Y2Pt4Zn3Al (space group P-4m2); r2SCAN; colour CIELAB (L*) 81; colour CIELAB (a*) -1; colour CIELAB (b*) 15; colour CIELAB (C*) 15
V3CrRh6 (space group P2_1/m); r2SCAN; energy of formation -0.36 eV/atom
C15H9NO3 (space group P-1); r2SCAN+rVV10; electron density of states mass 5.7 m_e; effective density of conduction states at 300 K 3.4e+20 per cm³; distance to the next conduction band 0.05 eV; hole mass 2.8 m_e; hole density of states mass 3.6 m_e; effective density of valence states at 300 K 1.7e+20 per cm³
LiTl3S2 (space group C2/m); r2SCAN+rVV10; energy above hull 36 meV/atom; cohesive energy 3.13 eV/atom; density 7.13 g/cm³; formation energy with spin-orbit coupling -0.602 eV/atom